r2SCAN meta-GGA predicts that trigonal K2Sn(AsO4)2 in P-3, #147 has an effective hole mass parallel to the ab plane of 11 mₑ and a hole effective mass along the c axis of 9.6 mₑ.

r2SCAN meta-GGA predicts that orthorhombic Nb2P in Pmma, #51 has a C44 of 125 GPa, a C55 of 106 GPa and a C66 of 131 GPa.

r2SCAN meta-GGA gives cubic AlW4S8 in F-43m, #216 a plasma energy of 1.03 eV, a root mean square (RMS) electron velocity on the Fermi surface of 1.06 ×10⁵ m/s, a ρλ of 51.2 ×10⁻¹⁶ Ω m² and a spin polarisation of the current of -100 %.

r2SCAN+U predicts that tetragonal Mg14CrVO16 in P4/mmm, #123 has a mean atomic volume of 9.4 Å³ per atom.

r2SCAN meta-GGA predicts that tetragonal Ba2CeTa2N6 in I4/mmm, #139 has an energy above hull (E_hull) of 0.0 meV per atom, an E_coh per atom of 6.28 eV atom⁻¹, a crystal density of 8.17 g/cm³ and a heat of formation with spin-orbit effects included of -1.484 eV atom⁻¹.

r2SCAN+U+rVV10 gives chalcophanite (ZnMn3O7·3H2O) a number of 1s electrons per hydrogen atom in filled states of 0.4 and a VBM-referenced center of mass of the occupied H 1s partial DOS of -7.12 eV.

r2SCAN meta-GGA gives monoclinic Y2Ga2Al3 in C2/m, #12 an imaginary dielectric function ε2 (interband only) at 3 eV of 18 and an imaginary dielectric function ε2 (interband only) at 5 eV of 7.7.

r2SCAN meta-GGA predicts that tetragonal Nb5VMo4 in P4/mmm, #123 has a density of states at the Fermi level of 0.76 per eV per atom.